magnesium nitride chloride [R-3m, No. 166] by r²SCAN → magnetic moment 0.00 μB per atom
Cu7Ge2 [Im-3m] by r²SCAN → magnetic moment 0.00 μB per atom
Th3Ni3Sb4 (thorium nickel antimonide) [R3m, No. 160] by r²SCAN → magnetic moment 0.00 μB per atom
tetragonal lutetium digermanate by B3LYP → magnetic moment 0.00 μB per atom
KHgB2CN [Cm] by r2SCAN+rVV10 (remark: the magnetic order is undecided) → magnetic moment 0.04 μB per atom
Cs2AuH2 (cesium gold hydride) [I4/mmm, No. 139] by r2SCAN+rVV10 (remark: the magnetic order is undecided) → magnetic moment 0.08 μB per atom
Li2Ag6Ru3IrO12 [P312] by r²SCAN → magnetic moment 0.29 μB per atom
Sc4Hf4C7 (scandium hafnium carbide) [P2/m, No. 10] by r²SCAN (remark: the magnetic order is undecided) → magnetic moment 0.06 μB per atom
LiBaGaN2 (lithium barium gallium nitride) [P21/c, No. 14] by r2SCAN+rVV10 → magnetic moment 0.00 μB per atom
LuBi3O6 (lutetium bismuth oxide) [P-1, No. 2] by r2SCAN+U → magnetic moment 0.00 μB per atom
beta-copper monochloride by r2SCAN+rVV10 → magnetic moment 0.00 μB per atom
CsSc3Te4 (cesium scandium telluride) [P-3m1, No. 164] by GGA-PBEsol → magnetic moment 0.00 μB per atom
EuSi62S [R3m, No. 160] by r²SCAN (remark: the magnetic order is undecided) → magnetic moment 0.00 μB per atom
ordered Sn0.75Ge0.25Se [Pmc21, No. 26] by r2SCAN+rVV10 → magnetic moment 0.00 μB per atom
Sc3TiN4 (scandium titanium nitride) [Cmmm, No. 65] by r²SCAN → magnetic moment 0.00 μB per atom
Ca8Pa7TeF48 [I4mm, No. 107] by r²SCAN (remark: the magnetic order is undecided) → magnetic moment 0.11 μB per atom